DFT results

Task: estimate the r2SCAN result for Nb_Mo at the unstable stacking fault along the 1/2[11-1] slip path on (112) in Mo in Im-3m, #229.
Answer: Bader charge of Nb (on the site nearest the fault plane) 0.64 e, distance from Nb to its nearest atom (on the site nearest the fault plane) 2.745 Å, Bader charge of Nb (far from the fault) 0.68 e, distance from Nb to its nearest atom (far from the fault) 2.748 Å and relaxation volume (far from the fault) 2.0 Å³

Task: estimate the r2SCAN result for Nb_Au at the unstable stacking fault along the 1/6[11-2] slip path on (111) in Au in Fm-3m, #225.
Answer: Bader charge of Nb (on the site nearest the fault plane) 1.57 e, distance from Nb to its nearest atom (on the site nearest the fault plane) 2.815 Å, Bader charge of Nb (far from the fault) 1.57 e, distance from Nb to its nearest atom (far from the fault) 2.879 Å and relaxation volume (far from the fault) 0.4 Å³

Task: estimate the r2SCAN result for interstitial Nb in amorphous Ta2N (geometry-optimized from the largest cavities, site average) (remark: a learned potential made the glass).
Answer: Bader charge of Nb (at the easiest hop's saddle) 0.61 e, Bader volume of Nb (at the easiest hop's saddle) 16.2 Å³, magnetic moment of Nb (at the easiest hop's saddle) 0.0 μB and distance from Nb to its nearest atom (at the easiest hop's saddle) 2.14 Å

Task: estimate the r2SCAN+rVV10 result for one Nb atom on free-standing monolayer 1H-WSe2 with one Se vacancy in the upper face (where it lands from above).
Answer: Bader charge of Nb 0.82 e, Hirshfeld moment of Nb 0.83 μB, net spin moment 1 μB, shortest Nb-W distance 2.63 Å and shortest Nb-Se distance 2.98 Å

Q: What does r2SCAN give for an extra Nb atom in amorphous Ta36Si14N50 (relaxed from the largest voids, mean over sites) (remark: a learned potential made the glass)?
A: The Bader charge of Nb (at rest) is 1.43 e, the Bader volume of Nb (at rest) is 13.9 Å³, the magnetic moment of Nb (at rest) is 0.0 μB and the distance from Nb to its nearest atom (at rest) is 2.07 Å.

Q: What does r2SCAN give for Nb_Ti at the unstable stacking fault along the 1/2[1-10] slip path on (110) in titanium nitride (TiN) in Fm-3m, #225?
A: The Bader charge of Nb (on the site nearest the fault plane) is 1.74 e, the distance from Nb to its nearest atom (on the site nearest the fault plane) is 2.035 Å, the Bader charge of Nb (far from the fault) is 1.90 e, the distance from Nb to its nearest atom (far from the fault) is 2.162 Å and the relaxation volume (far from the fault) is 2.8 Å³.

Q: What does r2SCAN+rVV10 give for Nb/1H-MoSe2 free-standing monolayer with a four-Se vacancy cluster made of two adjacent empty columns (one Nb atom) (at its adsorption site)?
A: The Bader charge of Nb is 0.98 e, the Hirshfeld moment of Nb is 0.06 μB, the net spin moment is 1 μB, the shortest Nb-Mo distance is 2.49 Å and the shortest Nb-Se distance is 2.63 Å.

Task: estimate the r2SCAN on r2SCAN+rVV10 geometries result for a Nb atom (bonded to 5 Cl, and to 3 Ru of the surface) of intact adsorbed NbCl5 on pristine Ru(0001) (0.99 nm⁻² coverage).
Answer: Bader charge of Nb (ground state) 1.86 e, Bader charge of Nb (with the core hole, counting its charge) 1.42 e and adsorbate's gain of Bader electrons with the core hole (which overstates the charge transfer) 1.25

Q: What does r2SCAN give for Nb_Ta at the unstable stacking fault along the 1/2[1-11] slip path on (110) in Ta in Im-3m, #229?
A: The Bader charge of Nb (on the site nearest the fault plane) is 0.13 e, the distance from Nb to its nearest atom (on the site nearest the fault plane) is 2.855 Å, the Bader charge of Nb (far from the fault) is 0.15 e, the distance from Nb to its nearest atom (far from the fault) is 2.851 Å and the relaxation volume (far from the fault) is 0.0 Å³.

Task: estimate the r2SCAN result for interstitial Nb in amorphous TaN (geometry-optimized from the largest cavities, site average) (remark: a learned potential made the glass).
Answer: Bader charge of Nb (at the easiest hop's saddle) 1.38 e, Bader volume of Nb (at the easiest hop's saddle) 13.5 Å³, magnetic moment of Nb (at the easiest hop's saddle) 0.0 μB and distance from Nb to its nearest atom (at the easiest hop's saddle) 2.03 Å

Task: estimate the r2SCAN result for cleavage through a sheet of Nb on Cu sites in the (111) plane of Cu in Fm-3m (4.52 Nb per nm² or 1 per 4 primitive cells of the plane, neutral cell, cut between atomic planes 2.06 Å apart, with Nb in the crystal before cleaving).
Answer: Bader charge of Nb 1.00 e, shortest Nb-Cu distance 2.527 Å, magnetic moment of Nb 0.50 μB and expansion normal to the sheet 0.22 Å

Task: estimate the r2SCAN result for Nb_Ir at the unstable stacking fault along the 1/6[11-2] slip path on (111) in Ir in Fm-3m, #225.
Answer: Bader charge of Nb (on the site nearest the fault plane) 1.62 e, distance from Nb to its nearest atom (on the site nearest the fault plane) 2.672 Å, Bader charge of Nb (far from the fault) 1.63 e, distance from Nb to its nearest atom (far from the fault) 2.713 Å and relaxation volume (far from the fault) 2.8 Å³